Calculated properties

Task: estimate the r2SCAN result for ZnHgLi in Pnma, orthorhombic.
Answer: integrated solar absorptance A_sol of an optically flat surface 24 %, localized surface plasmon resonance quality factor −ε1/ε2 at 250 nm 1.79, reflectivity at 250 nm 69 %, light transmittance τv of a layer of thickness 10 nm under daylight illumination 28 % and polarised reflectance contrast ΔR at 250 nm 9 points

Q: What does r2SCAN give for Sn₃Pt₂NiMg₃ in Imm2, orthorhombic?
A: The integrated solar absorptance A_sol of an optically flat surface is 27 %, the localized surface plasmon resonance quality factor −ε1/ε2 at 633 nm is 1.32, the reflectivity at 633 nm is 70 %, the light transmittance τv of a layer of thickness 10 nm under daylight illumination is 48 %, the polarised reflectance contrast ΔR at 633 nm is 2 points and the avg. imaginary dielectric constant from band-to-band transitions (800–2500 nm) is 24.5.

Q: What does r2SCAN give for In₄SiP in P-3m1, trigonal?
A: The integrated solar absorptance A_sol of an optically flat surface is 17 %, the localized surface plasmon resonance quality factor −ε1/ε2 at 532 nm is 1.84, the reflectivity at 532 nm is 81 %, the light transmittance τv of a layer of thickness 10 nm under daylight illumination is 23 % and the polarised reflectance contrast ΔR at 532 nm is 8 points.

Task: estimate the r²SCAN+rVV10 result for 1T-PtTe₂.
Answer: integrated solar absorptance A_sol of an optically flat surface 38 %, localized surface plasmon resonance quality factor −ε1/ε2 at 633 nm 0.07, reflectivity at 633 nm 61 %, light transmittance τv of a layer of thickness 10 nm under daylight illumination 16 %, polarised reflectance contrast ΔR at 633 nm 9 points and avg. imaginary dielectric constant from band-to-band transitions (800–2500 nm) 36.8

Task: estimate the r2SCAN result for Rh₂CaGe₂ in I4/mmm, tetragonal.
Answer: integrated solar absorptance A_sol of an optically flat surface 47 %, localized surface plasmon resonance quality factor −ε1/ε2 at 633 nm 0.00, reflectivity at 633 nm 51 % and daylight transmission through a film of thickness 10 nm 32 %

Task: estimate the r2SCAN result for MoZrSb in I4/mmm, tetragonal.
Answer: integrated solar absorptance A_sol of an optically flat surface 52 %, localized surface plasmon resonance quality factor −ε1/ε2 at 532 nm 0.00, reflectivity at 532 nm 48 % and light transmittance τv of a layer of thickness 10 nm under daylight illumination 22 %

Task: estimate the r2SCAN result for LiMg2In2 in I4/mmm.
Answer: integrated solar absorptance A_sol of an optically flat surface 18 %, localized surface plasmon resonance quality factor −ε1/ε2 at 300 nm 2.77, reflectivity at 300 nm 80 %, light transmittance τv of a layer of thickness 10 nm under daylight illumination 18 %, polarised reflectance contrast ΔR at 300 nm 9 points and ratio of the second-largest to the largest principal plasma energy 1

Q: What does r2SCAN give for GaPt₂Li in Fm-3m, cubic?
A: The integrated solar absorptance A_sol of an optically flat surface is 33 %, the localized surface plasmon resonance quality factor −ε1/ε2 at 633 nm is 0.43, the reflectivity at 633 nm is 60 %, the light transmittance τv of a layer of thickness 10 nm under daylight illumination is 29 %, the polarised reflectance contrast ΔR at 633 nm is 0 points and the ratio of the second-largest to the largest principal plasma energy is 1.

Task: estimate the r2SCAN result for Ni₁₂Sc₂P₇ in P-6, hexagonal.
Answer: integrated solar absorptance A_sol of an optically flat surface 46 %, localized surface plasmon resonance quality factor −ε1/ε2 at 633 nm 0.00, reflectivity at 633 nm 48 %, light transmittance τv of a layer of thickness 10 nm under daylight illumination 31 %, polarised reflectance contrast ΔR at 633 nm 8 points and ratio of the second-largest to the largest principal plasma energy 0.45

Task: estimate the r2SCAN result for WTiP₂ in Imm2, orthorhombic.
Answer: integrated solar absorptance A_sol of an optically flat surface 49 %, localized surface plasmon resonance quality factor −ε1/ε2 at 633 nm 0.00 and reflectivity at 633 nm 51 %

Q: What does r2SCAN give for AlPtTi in P6₃/mmc, hexagonal?
A: The integrated solar absorptance A_sol of an optically flat surface is 39 %, the localized surface plasmon resonance quality factor −ε1/ε2 at 633 nm is 0.27, the reflectivity at 633 nm is 56 %, the light transmittance τv of a layer of thickness 10 nm under daylight illumination is 30 %, the polarised reflectance contrast ΔR at 633 nm is 18 points and the ratio of the second-largest to the largest principal plasma energy is 0.50.

Q: What does r2SCAN give for Na3Pd4As4 in Pmmm?
A: The integrated solar absorptance A_sol of an optically flat surface is 43 %, the localized surface plasmon resonance quality factor −ε1/ε2 at 633 nm is 0.48, the reflectivity at 633 nm is 53 %, the light transmittance τv of a layer of thickness 10 nm under daylight illumination is 45 %, the polarised reflectance contrast ΔR at 633 nm is 33 points and the ratio of the second-largest to the largest principal plasma energy is 0.85.

Task: estimate the r²SCAN+rVV10 result for BiPtMg in F-43m, cubic.
Answer: integrated solar absorptance A_sol of an optically flat surface 45 % and mean absorption cross section per unit volume of a small sphere in water at wavelengths from 400 to 700 nm 15.7 μm² per μm³

Task: estimate the r2SCAN result for Li7Ge2 in Cmmm.
Answer: integrated solar absorptance A_sol of an optically flat surface 53 %, localized surface plasmon resonance quality factor −ε1/ε2 at 555 nm 0.00, reflectivity at 555 nm 52 %, light transmittance τv of a layer of thickness 10 nm under daylight illumination 22 %, polarised reflectance contrast ΔR at 555 nm 12 points and ratio of the second-largest to the largest principal plasma energy 0.57

Q: What does r2SCAN give for ordered Hf₀.₇₅Zr₀.₂₅P in P3m1, trigonal?
A: The integrated solar absorptance A_sol of an optically flat surface is 44 %, the localized surface plasmon resonance quality factor −ε1/ε2 at 633 nm is 0.10, the reflectivity at 633 nm is 54 %, the polarised reflectance contrast ΔR at 633 nm is 16 points and the ratio of the second-largest to the largest principal plasma energy is 1.

Task: estimate the r2SCAN result for BaNiGe in Pnma.
Answer: integrated solar absorptance A_sol of an optically flat surface 52 %, localized surface plasmon resonance quality factor −ε1/ε2 at 633 nm 0.00, reflectivity at 633 nm 45 %, light transmittance τv of a layer of thickness 10 nm under daylight illumination 44 %, polarised reflectance contrast ΔR at 633 nm 25 points and avg. imaginary dielectric constant from band-to-band transitions (800–2500 nm) 30.4

Task: estimate the r2SCAN result for Cd₂NiCa in Cmcm, orthorhombic.
Answer: integrated solar absorptance A_sol of an optically flat surface 34 %, localized surface plasmon resonance quality factor −ε1/ε2 at 633 nm 0.51, reflectivity at 633 nm 63 %, light transmittance τv of a layer of thickness 10 nm under daylight illumination 31 %, polarised reflectance contrast ΔR at 633 nm 20 points and ratio of the second-largest to the largest principal plasma energy 0.80

Q: What does r²SCAN+rVV10 give for Ta₄NaO₆ in P4/mmm, tetragonal?
A: The integrated solar absorptance A_sol of an optically flat surface is 63 %, the localized surface plasmon resonance quality factor −ε1/ε2 at 633 nm is 0.00, the reflectivity at 633 nm is 36 %, the light transmittance τv of a layer of thickness 10 nm under daylight illumination is 41 %, the polarised reflectance contrast ΔR at 633 nm is 2 points and the ratio of the second-largest to the largest principal plasma energy is 1.

Task: estimate the r2SCAN result for LiMgIn4 in P4/mmm.
Answer: integrated solar absorptance A_sol of an optically flat surface 14 %, localized surface plasmon resonance quality factor −ε1/ε2 at 300 nm 2.91, reflectivity at 300 nm 82 % and light transmittance τv of a layer of thickness 10 nm under daylight illumination 17 %

Q: What does r2SCAN give for ZrSiSe in P4/nmm, tetragonal?
A: The integrated solar absorptance A_sol of an optically flat surface is 54 %, the localized surface plasmon resonance quality factor −ε1/ε2 at 633 nm is 0.00, the reflectivity at 633 nm is 39 %, the light transmittance τv of a layer of thickness 10 nm under daylight illumination is 32 %, the polarised reflectance contrast ΔR at 633 nm is 5 points and the ratio of the second-largest to the largest principal plasma energy is 1.

Task: estimate the r2SCAN result for TlLu₂C in P6₃/mmc, hexagonal.
Answer: integrated solar absorptance A_sol of an optically flat surface 49 %, localized surface plasmon resonance quality factor −ε1/ε2 at 800 nm 0.00, reflectivity at 800 nm 51 %, light transmittance τv of a layer of thickness 10 nm under daylight illumination 40 %, polarised reflectance contrast ΔR at 800 nm 22 points and ratio of the second-largest to the largest principal plasma energy 1

Q: What does r2SCAN give for NiYP in P6₃/mmc, hexagonal?
A: The integrated solar absorptance A_sol of an optically flat surface is 53 %, the localized surface plasmon resonance quality factor −ε1/ε2 at 633 nm is 0.00 and the reflectivity at 633 nm is 48 %.

Task: estimate the r2SCAN result for CaGe in Cmcm, orthorhombic.
Answer: integrated solar absorptance A_sol of an optically flat surface 62 %, localized surface plasmon resonance quality factor −ε1/ε2 at 633 nm 0.00, reflectivity at 633 nm 35 %, light transmittance τv of a layer of thickness 10 nm under daylight illumination 30 % and polarised reflectance contrast ΔR at 633 nm 16 points

Q: What does r2SCAN give for BaNiSn2 in Cmcm?
A: The integrated solar absorptance A_sol of an optically flat surface is 49 %, the localized surface plasmon resonance quality factor −ε1/ε2 at 633 nm is 0.00, the reflectivity at 633 nm is 42 %, the light transmittance τv of a layer of thickness 10 nm under daylight illumination is 36 %, the polarised reflectance contrast ΔR at 633 nm is 6 points and the avg. imaginary dielectric constant from band-to-band transitions (800–2500 nm) is 22.0.

Task: estimate the r2SCAN result for Pt₂BaSb₂ in C2/m, monoclinic.
Answer: integrated solar absorptance A_sol of an optically flat surface 45 %, localized surface plasmon resonance quality factor −ε1/ε2 at 633 nm 0.20, reflectivity at 633 nm 49 %, light transmittance τv of a layer of thickness 10 nm under daylight illumination 40 % and polarised reflectance contrast ΔR at 633 nm 5 points

Q: What does r2SCAN give for CuAs₂ in Pa-3, cubic?
A: The integrated solar absorptance A_sol of an optically flat surface is 31 %, the localized surface plasmon resonance quality factor −ε1/ε2 at 633 nm is 0.44, the reflectivity at 633 nm is 69 %, the light transmittance τv of a layer of thickness 10 nm under daylight illumination is 13 %, the polarised reflectance contrast ΔR at 633 nm is 0 points and the avg. imaginary dielectric constant from band-to-band transitions (800–2500 nm) is 47.9.

Q: What does r2SCAN give for Ru₂Mg₂Ge in I4/mmm, tetragonal?
A: The integrated solar absorptance A_sol of an optically flat surface is 46 %, the localized surface plasmon resonance quality factor −ε1/ε2 at 633 nm is 0.00, the reflectivity at 633 nm is 49 %, the light transmittance τv of a layer of thickness 10 nm under daylight illumination is 26 %, the polarised reflectance contrast ΔR at 633 nm is 8 points and the avg. imaginary dielectric constant from band-to-band transitions (800–2500 nm) is 18.1.

Task: estimate the r2SCAN result for ZrCu5 in F-43m.
Answer: integrated solar absorptance A_sol of an optically flat surface 38 %, localized surface plasmon resonance quality factor −ε1/ε2 at 633 nm 0.16, reflectivity at 633 nm 61 %, light transmittance τv of a layer of thickness 10 nm under daylight illumination 22 %, polarised reflectance contrast ΔR at 633 nm 0 points and avg. imaginary dielectric constant from band-to-band transitions (800–2500 nm) 47.1

Q: What does r²SCAN+rVV10 give for ZnLuSi in P-6m2, hexagonal?
A: The integrated solar absorptance A_sol of an optically flat surface is 51 %, the localized surface plasmon resonance quality factor −ε1/ε2 at 633 nm is 0.00, the reflectivity at 633 nm is 51 %, the light transmittance τv of a layer of thickness 10 nm under daylight illumination is 26 % and the polarised reflectance contrast ΔR at 633 nm is 23 points.

Task: estimate the r2SCAN result for CaPb2Sn in P4/mmm.
Answer: integrated solar absorptance A_sol of an optically flat surface 18 %, localized surface plasmon resonance quality factor −ε1/ε2 at 633 nm 1.83, reflectivity at 633 nm 85 % and light transmittance τv of a layer of thickness 10 nm under daylight illumination 22 %

Task: estimate the r2SCAN result for Pd₂TiLi in I4/mmm, tetragonal.
Answer: integrated solar absorptance A_sol of an optically flat surface 41 %, localized surface plasmon resonance quality factor −ε1/ε2 at 350 nm 0.08, reflectivity at 350 nm 50 %, light transmittance τv of a layer of thickness 10 nm under daylight illumination 25 %, polarised reflectance contrast ΔR at 350 nm 4 points and ratio of the second-largest to the largest principal plasma energy 0.55

Q: What does r²SCAN+rVV10 give for TlZrTe3 in Pmmn?
A: The integrated solar absorptance A_sol of an optically flat surface is 54 %, the localized surface plasmon resonance quality factor −ε1/ε2 at 633 nm is 0.00 and the reflectivity at 633 nm is 38 %.